First-principles data

Formula	System	Method	Remark	Result
clean TiN(100)	reaction Ru(EtCp)2 → C14H17Ru* + H* (by C-H scission, on the surface's metal atoms; Ru(EtCp)2 = bis(ethylcyclopentadienyl)ruthenium) at a full inhibitor layer of butylamine (bound by BuNH2 → C4H10N* + ½ H2; 5.6 per nm²), 1.78 nm² supercell	rev-vdW-DF2//r2SCAN+rVV10	not checked against measurements; a higher saddle may lie on the way; from a constrained structure, not a true saddle; its electronic state is in doubt; other bonds change too	activation barrier (from the adsorbed state) 2.98 eV
Si vacancy on Ni/Si-terminated fluorite NiSi2(110)	bulk-truncated surface	r2SCAN	not checked against measurements; this ideal face wouldn't be stable in equilibrium	Vineyard attempt frequency (across [-110]) 270 THz; magnitude of the saddle's imaginary frequency (across [-110]) 3.7 THz
MnCl2(10-14)	reaction Mn(py)* + pyridine(g) → Mn(py)2* (py = pyridine) at a top Mn atom (originally bonded to 5 Cl), 1.58 nm² surface cell	ωB97M-V//r2SCAN+rVV10	not checked against measurements; a state may be metastable	reaction energy of the ligand's uptake -0.51 eV
Si(110):H	reaction GaCl3(g) + H* → GaCl2* + HCl(g) (exchange with a surface group; the two bonds swap partners) at a surface Si atom, 1.25 nm² surface cell	transition-state theory on r2SCAN+rVV10	not checked against measurements; a higher saddle may lie on the way; other bonds change too	log10 of the rate of crossing the barrier in s⁻¹ (from the gas at 1 Torr, per free site, 400 °C) -4.6; log10 of the rate of crossing the barrier in s⁻¹ (from the gas at 1 Torr, per free site, 600 °C) -3.0; log10 of the rate of crossing the barrier in s⁻¹ (from the gas at 1 Torr, per free site, 800 °C) -1.9; log10 of the rate of crossing the barrier in s⁻¹ (from the gas at 1 Torr, per free site, 1000 °C) -1.2; log10 of the rate constant of crossing the barrier in s⁻¹ (from the adsorbed state, 400 °C) 2.6; log10 of the rate constant of crossing the barrier in s⁻¹ (from the adsorbed state, 600 °C) 5.0
the aqueous cleavage of the Si-H bond of Si(OSiH3)2(SiH3)-H (a cluster model of silicon's native oxide) by water	3 further explicit waters, in pure water, associative path	ωB97M-V/SMD//B3LYP-D4	this method missed its lab check	Gibbs energy of the reactant complex relative to the separated reactants (25 °C) 28.7 kJ/mol; Gibbs energy of the first transition state relative to the separated reactants (Si-O forms and 2 H transfers, 25 °C) 86.0 kJ/mol; Gibbs energy of the intermediate relative to the separated reactants (adduct, 25 °C) 75.1 kJ/mol; Gibbs energy of the second transition state relative to the separated reactants (Si-H breaks and 2 H transfers, 25 °C) 95.6 kJ/mol; Gibbs energy of the product complex relative to the separated reactants (25 °C) -76.9 kJ/mol
hydroxylated monoclinic ZrO2(-111), with 4.5 bridging OH per nm²	surface Zr atom (bonded to 8 O; 1.9 Å below the adsorbate-free surface's top heavy atom) beside intact adsorbed HCOOH, coverage 0.75 per nm²	r2SCAN on r2SCAN+rVV10 geometries	at best metastable, as a reacted form is lower; a bond of the surface opens	Bader charge of Zr (ground state) 2.67 e; Bader charge of Zr (with the core hole, counting its charge) 2.71 e
reaction Ta(N(CH3)2)(NH3)* → Ta(HN(CH3)2)(NH2)* on N-terminated ε-TaN(10-11)	-	rev-vdW-DF2	this method missed its lab check	activation barrier from the adsorbed reactant 0.87 eV
amorphous multicomponent oxide with In, Ga and Zn cations in a mole ratio of 2:3:1	In atom (bonded to 5 O at 2.01 to 2.32 Å), quenched sample no. 1, free of defects	r2SCAN	such values missed their lab check, which had only other elements; a learned potential made the glass	quadrupole coupling C_Q of ¹¹⁵In -226 MHz; field-gradient asymmetry η 0.62